Calculated properties

Q: What does r2SCAN+rVV10 give for CaHCl2 in C2/m?
A: The electron mass 13° off the c-axis is 0.84 m0, the electron effective mass along b is 1.3 m0 and the electron eff. mass (13° off the (100) normal) is 3.1 m0.

Q: What does r2SCAN shifted to the HSE06 gap give for Ca3NCl3 in P2_1/m?
A: The refractive index in the long-wavelength limit is 1.87, the high-frequency dielectric constant ε_∞ is 3.49, the index of refraction at 589 nm is 1.92, the long-wavelength refractive-index anisotropy is 0.011, the birefringence at 589 nm is 0.015 and the Abbe number is 22.

Task: estimate the r2SCAN+U result for SrLa3NiCoO8 in Pm.
Answer: hole effective mass at 3 degrees from the crystallographic a direction 2.1 m0, effective mass of holes in the b direction 4.7 m0 and hole eff. mass (3° from ab-plane normal) 17 m0

Q: What does DFT-r2SCAN give for CrFe14Ga in Cmmm?
A: The plasma energy ħω_p is 3.74 eV, the root-mean-square Fermi velocity is 3.31 ×10⁵ m/s, the resistivity–mean free path product (ρλ) is 14.7 ×10⁻¹⁶ Ω m², the minimum plasma energy ħω_p is 3.63 eV, the largest principal plasma frequency is 3.83 eV and the product of resistivity and electron mean free path along the most favourable axis is 12.9 ×10⁻¹⁶ Ω m².

Task: estimate the DFT-r2SCAN result for Ba5Ti2N6 in P-1.
Answer: elastic stiffness C11 93.6 GPa, elastic stiffness C12 41.6 GPa, elastic stiffness C13 39.2 GPa, elastic stiffness C22 127 GPa, elastic stiffness C23 50.2 GPa and elastic stiffness C33 101 GPa

Task: estimate the r2SCAN+rVV10 result for Fr2NaTlI6 in Fm-3m.
Answer: mean Bader charge on francium atoms 0.86 e, mean Bader charge on sodium atoms 0.85 e, mean Bader charge on thallium atoms 0.89 e and mean Bader charge on iodine atoms -0.58 e

Task: estimate the r2SCAN shifted to the HSE06 gap result for K2Cu3P4O12F4 in P2_1/c.
Answer: 589 nm refractive index for polarization 20° off the c-axis 1.57, refractive index at 589 nm for light polarized at 17° to a 1.61 and refractive index along the b axis at 589 nm 1.64

Task: estimate the DFT-r2SCAN result for Sc4HfCo5 in P4/mmm.
Answer: logarithmic volume derivative of the magnetic moment 1.95 and K 111 GPa

Q: What does r2SCAN+U give for MnAuO3 in P21/m?
A: The VB1–VB2 splitting in the spin channel of the VBM is 0.07 eV.

Task: estimate the DFT-r2SCAN result for K2Pd3As in R-3m.
Answer: electron occupation of the 3p subshell per potassium atom 6.0, centroid of the occupied K 3p PDOS (E_F = 0) -14.44 eV, electron occupation of the 4d subshell per palladium atom 9.5, centroid of the occupied Pd 4d PDOS (E_F = 0) -2.44 eV, electron occupation of the 4s subshell per arsenic atom 1.6 and centroid of the occupied As 4s PDOS (E_F = 0) -11.23 eV

Task: estimate the r2SCAN+rVV10 result for C5H3N2S2 in P21.
Answer: bulk modulus B_0 15 GPa

Task: estimate the r2SCAN+rVV10 result for C2H6OS in P2_1/c.
Answer: S quadrupolar coupling magnitude 32.9 MHz and frequency of the uppermost S NQR line 16.7 MHz